DFT results

- diamond cubic Si, interstitial chlorine, net spin 0 μB at charge +1 and 1 μB at charge 0: DD-r2SCAN (remark: from an extrapolated curve; such barriers missed their lab check, and real ones can be far lower) classical capture barrier from the configuration-coordinate curves (electron capture at charge +1) 0.11 eV
- a shorted capacitor of wurtzite Al0.67Sc0.33N (0001) between B-ended ZrB2(0001) electrodes, 8 cation planes thick, ordered alloy with zigzag chains of the rarer cation, AlB2-type ZrB2 strained to fit the film, abrupt single-domain model: PBEsol with a finer k-mesh on r2SCAN+rVV10 geometries (remark: the same calculation in HSE06 missed its lab check) electron barrier (interface that the polarization points away from) 1.01 eV, electron barrier (interface that the polarization points toward) 1.94 eV, hole barrier (interface that the polarization points away from) 2.02 eV, hole barrier (interface that the polarization points toward) 1.08 eV
- BHCl2 adsorbed on the Rh(111) surface: r2SCAN+rVV10//rev-vdW-DF2 (remark: the same calculation in rev-vdW-DF2 missed its lab check on binding energies; the slab's lower magnetic state isn't used) harmonic free energy of adsorption at 10 Pa (200 °C) -0.95 eV, harmonic free energy of adsorption at 10 Pa (300 °C) -0.70 eV, harmonic free energy of adsorption at 10 Pa (400 °C) -0.45 eV
- gas-phase reaction ZnCl(NCO) → ZnCl + NCO: ωB97M-V//PBE0-D3(BJ) (remark: not checked against measurements) bond dissociation enthalpy at 298 K 416.0 kJ/mol, Gibbs energy of reaction at 298 K and 1 bar 372 kJ/mol, Gibbs energy of reaction at 500 K and 1 bar 340 kJ/mol, Gibbs energy of reaction at 700 K and 1 bar 309 kJ/mol
- a-InGaZnO4 (cooling rate 270 K/ps), O atom (bonded to 1 In, 1 Ga and 1 Zn; 2.85 Å from the defect) at an O vacancy holding one H (charge +1; as H on metal; the missing O was bonded to 2 In and 2 Zn; nearest metals Zn at 1.8 Å, Zn at 1.8 Å, In at 2.6 Å, In at 2.7 Å and Ga at 2.8 Å): HSE06 on r2SCAN geometries (remark: such values missed their lab check; a learned potential made the glass; the sign means little, as η is near 1) quadrupole coupling C_Q of ¹⁷O -5.80 MHz
- amorphous SiO2 between TiN(001) electrodes with 1.7 more O per nm², mean line of the regular Ti atoms inside the electrode in a stack: PBEsol on r2SCAN geometries (remark: one small model of the interface) standard deviation over atoms of the initial-state Ti 2p shift 0.05 eV
- V_O with added H near the a-SiO2/a-InGaZnO4 interface (model 2), 1.8 Å into the amorphous SiO2 from interface 2: TASK (remark: one site in one model; shallow levels aren't counted; the passivant doesn't stay bonded at the defect; includes a wider rearrangement of the stack; its depth differs with its charge) stable charge with the Fermi level at the VBM of amorphous InGaZnO4 3 e, stable charge with the Fermi level at the CBM of amorphous InGaZnO4 1 e
- Co(tmeda) adsorbed on Co/Si-terminated CoSi2(110), tmeda: tetramethylethylenediamine: rev-vdW-DF2 (remark: this method missed its lab check) formation energy (against Co(s), CH4(g), NH3(g) and H2(g)) 3.63 eV
- t-HfO2, calcium replacing hafnium: DD-RSH-CAM distance from the Ca atom to its nearest neighbour, O (charge 0) 2.23 Å, displacement of the Ca atom from the lattice site (charge 0) 0.05 Å, distance from the Ca atom to its nearest neighbour, O (charge -2) 2.28 Å, displacement of the Ca atom from the lattice site (charge -2) 0.02 Å
- isolated neutral P–W diatomic system, lowest electronic state found, relative to the separate atoms: scalar-relativistic MP2 (remark: not checked against measurements; lacks spin-orbit coupling, which matters here) interaction energy (0.9 Å apart) 192.4 eV, interaction energy (1 Å apart) 120.2 eV, interaction energy (1.2 Å apart) 48.27 eV, interaction energy (1.3 Å apart) 29.96 eV, interaction energy (1.4 Å apart) 17.79 eV, interaction energy (1.5 Å apart) 9.264 eV
- rhombohedral LaAlO3 in R-3c, fluorine replacing oxygen, charge +1: r2SCAN (remark: such values missed their lab check, which had only other elements) initial-state Al 2p binding-energy shift from the perfect crystal (mean over 2 atoms 2.0 Å from the defect's centre) 0.37 eV, initial-state La 3d binding-energy shift from the perfect crystal (one atom 2.6 Å from the defect's centre) 0.24 eV, initial-state La 3d binding-energy shift from the perfect crystal (one atom 2.7 Å from the defect's centre) 0.14 eV, initial-state La 3d binding-energy shift from the perfect crystal (one atom 2.8 Å from the defect's centre) 0.13 eV, initial-state La 3d binding-energy shift from the perfect crystal (one atom 2.9 Å from the defect's centre) 0.07 eV
- TaN in P-6m2, free-standing 1.27 nm thick (10-10) film, 10 atomic layers, unlike faces with the top one Ta-terminated, 300 K, current along [0001]: PBEsol on rescaled r2SCAN geometries (remark: not checked against measurements; a slightly lower magnetic state may exist) ballistic conductance per width (Fermi level shifted by -0.2 eV) 8.85 G₀/nm, ballistic conductance per width (Fermi level shifted by -0.1 eV) 7.98 G₀/nm, ballistic conductance per width (Fermi level shifted by +0.1 eV) 4.98 G₀/nm, ballistic conductance per width (Fermi level shifted by +0.2 eV) 4.40 G₀/nm
- amorphous In-Ga-Zn-O (In:Ga:Zn = 2:1:2), In atom (with a share of the trapped electrons; neighbours O at 2.12, 2.13, 2.16 and 2.26 Å; nearest metal Zn at 3.07 Å; 1.88 Å from the defect) at an O vacancy (charge 0; the missing O was bonded to 3 In; nearest metals In at 1.8 Å, In at 1.9 Å, In at 2.5 Å, In at 3.2 Å and Zn at 3.5 Å): r2SCAN (remark: a learned potential made the glass) gain of s electrons in the atom's sphere (relative to the same atom without the defect) 0.06
- (0001) surface of β-Si3N4 with NH2 and NH coverages of 6.0 and 6.0 nm⁻², surface N atom (bonded to 2 H and Si, and to Si of the adsorbate; donating an H bond to N; level with the adsorbate-free surface's top heavy atom) beside intact adsorbed SiCl2, coverage 0.67 per nm²: r2SCAN on r2SCAN+rVV10 geometries (remark: at best metastable, as a reacted form is lower) Bader charge of N (ground state) -1.77 e, Bader charge of N (with the core hole, counting its charge) -1.54 e
- aqueous-phase silicon–oxygen bond cleavage by F⁻ in hydrogen silsesquioxane modeled as the SiH3–OSiH3 cluster, 3 further explicit waters, etchant at 1 mol/L, associative path: ωB97M-V/SMD//B3LYP-D4 (remark: this method missed its lab check; no saddle was found, so a constrained structure stands in for it) Gibbs energy of the first transition state relative to the separated reactants (Si-F forms, 25 °C) 55.7 kJ/mol, Gibbs energy of the second transition state relative to the separated reactants (Si-O breaks, 25 °C) 68.2 kJ/mol
- InF3(01-12), reaction In* + 3 F* + 2 Hhfac(g) → In vacancy + InF(hfac)2(g) + 2 HF(g) at a top In atom (originally bonded to 6 F), 1.17 nm² cell: RPBE//r2SCAN+rVV10 (remark: r2SCAN+rVV10 missed its lab check on which materials etch) overall reaction energy per atom removed 2.66 eV
- amorphous SiO2 with 4.1 OH per nm², C atom (in C6H16NSi; bonded to 2 H, N and C; one of 2 alike) of the adsorbed product of the step O-H* + SiMe3(NEt2) → O-SiMe2(NEt2)* + CH4, coverage 0.69 per nm²: r2SCAN ΔSCF on r2SCAN+rVV10 geometries (remark: not checked against measurements; one small patch, and a learned potential made the glass; the surface is metastable, as it has a lower form; the product may have lower forms) core-level C 1s binding-energy shift (relative to C bonded to 2 H, N and C in gaseous SiMe3(NEt2)) -0.08 eV, initial-state part of the C 1s shift (relative to C bonded to 2 H, N and C in gaseous SiMe3(NEt2)) 0.74 eV, final-state (screening) part of the C 1s shift (relative to C bonded to 2 H, N and C in gaseous SiMe3(NEt2)) -0.82 eV
- amorphous In-Ga-Zn-O (In:Ga:Zn = 10:1:1), In atom (bonded to 6 O; 3.62 Å from the defect) at interstitial H (charge +1; as a hydroxyl; nearest metals Zn at 2.2 Å, In at 2.6 Å, In at 2.7 Å, In at 2.8 Å and In at 2.9 Å): r2SCAN (remark: such values missed their lab check, which had only other elements; a learned potential made the glass) quadrupole coupling C_Q of ¹¹⁵In 133 MHz, field-gradient asymmetry η 0.47
- polar orthorhombic (Pca21) ZrO2 with Sr on 6.25% of the cation sites and compensating vacancies on 3.12% of the O sites, stress-free, one quasi-random Zr30Sr2O62 cell, single domain, axis 1 the long one and 3 along the polarization as counted from fluorite: HSE06 (remark: not checked against measurements) piezoelectric constant d33 -1.6 pm/V, piezoelectric constant d31 -2.5 pm/V, piezoelectric constant d32 -4.5 pm/V, piezoelectric constant d15 -8.4 pm/V, piezoelectric constant d24 5.5 pm/V, piezoelectric constant d33,f of a clamped film (along c) -3.69 pm/V
- lone Sn adatom on a suspended 1H-MoS2 sheet, one layer thick, with a 21.8° tilt boundary of pentagons and heptagons with Mo-Mo bonds, where it lands: r2SCAN+rVV10 Bader charge of Sn 0.87 e, Hirshfeld moment of Sn 0.00 μB, net spin moment 0 μB, shortest Sn-Mo distance 2.97 Å
- Al-doped rutile TiO2 with 2 Al replacing Ti and 1 O vacancy per 16 formula units, lowest arrangement found, (001) film at -2% biaxial strain, space group Fmm2, the ideal rutile cell's axes a ≤ b, single domain at 0 K and fixed strain: r2SCAN+rVV10 with PBEsol's Born charges and ε∞ (remark: this method missed its lab check; the rutile cell can't hold a distortion that may lower it; functionals disagree over twofold along one direction; functionals disagree on whether it's polar; the cell is polar, so this may be a frozen ferroelectric's response; undoped rutile TiO2 comes out much too soft) mean static permittivity 157, static permittivity normal to the film 336, static permittivity along a 68.2, static permittivity along b 68.2, static permittivity along c 336
- Ir(111) whose terrace holds 3.9 F atoms per nm², etch step *IrF5 + *F → IrF6(g) (the Ir is an adatom, and takes F from the terrace), 1.02 nm² cell: r2SCAN+rVV10 (remark: not checked against measurements) reaction energy (to the adsorbed product in its lowest form found) 0.40 eV
- the reaction cyclo[C(CH2CH3)CH(O)CHCHCHCH]* → cyclo[C(CH2CH2)CH(O)CHCHCHCH]* + H* on Ru(10-11): optB88-vdW//rev-vdW-DF2 (remark: not checked against measurements) reaction energy (each species adsorbed separately) -0.22 eV
- bare Co(0001) slab, reaction butanal → C4H7O* + H* (by C-H scission), 0.84 nm² cell: RPBE//r2SCAN+rVV10 (remark: r2SCAN+rVV10 missed its lab check on barriers) activation barrier (from the adsorbed state) 0.33 eV, transition-state energy (relative to the separated reactants) 0.43 eV
- polar Pca2₁ phase of ZrO2 with 6.25 cat.% Ti, (001) film at -3% biaxial strain, one quasi-random Zr30Ti2O64 cell, single domain, axis 1 the long one and 3 along the polarization as counted from fluorite: r2SCAN+rVV10 (remark: not checked against measurements) piezoelectric constant e31 -0.82 C/m², piezoelectric constant e32 -2.37 C/m², piezoelectric constant e15 -0.04 C/m², piezoelectric constant e24 0.96 C/m²
- reaction Ir(Cp)* → Ir* + (Cp)* on Al/Ir-terminated IrAl(110): r2SCAN+rVV10//rev-vdW-DF2 (remark: the same calculation in rev-vdW-DF2 missed its lab check; DFT didn't follow the whole path) activation barrier from the adsorbed reactant 1.67 eV
- Sc-doped wurtzite GaN with Sc on 8.33% of cation sites, (0001) film at +1% biaxial strain, one quasi-random Ga44Sc4N48 cell, single domain: PBEsol (remark: not checked against measurements) elastic constant C11 306 GPa, elastic constant C12 118 GPa, elastic constant C13 98 GPa, elastic constant C33 314 GPa, elastic constant C44 87 GPa
- epsilon-Cu3Sn in Pmmn, with the a axis shorter than b: HSE06 (remark: not checked against measurements) Fermi surface area summed over both spins 30.7 Å⁻², mean Fermi velocity 13.0 ×10⁵ m/s, density of states at the Fermi level 0.211 states/(eV atom)
- AlI2(a) → AlI(a) + I(a) on NiAl(110)-Al/Ni: rev-vdW-DF2 (remark: this method puts whole depositions too far uphill) reaction energy (each species adsorbed separately) -0.11 eV
- Ru2Al3 in I4/mmm, Mg on Al's site, the 2a Al site: RPBE + defect scattering theory (remark: not checked against measurements) residual resistivity in the dilute limit (averaged over directions) 1.95 μΩ cm per at.%
- W adatom on a free-standing 1H-MoTe2 monolayer containing a single top-layer Te vacancy, at the transition state for passing through: r2SCAN+rVV10 deformation energy of the sheet 1.05 eV
- rutile cell of 8 TiO2 formula units with substitution of 2 Ga for Ti and 2 Cl for O, lowest arrangement found, stress-free, space group Cm, the ideal rutile cell's axes a ≤ b: r2SCAN+rVV10 (remark: this method missed its lab check; the cell is polar, so this may be a frozen ferroelectric's response; undoped rutile TiO2 comes out much too soft) soft-mode frequency along a 89 cm-1, soft-mode frequency along b 89 cm-1, soft-mode frequency along c 149 cm-1, soft-mode share of the ionic permittivity along a 0.14, soft-mode share of the ionic permittivity along b 0.14, soft-mode share of the ionic permittivity along c 0.15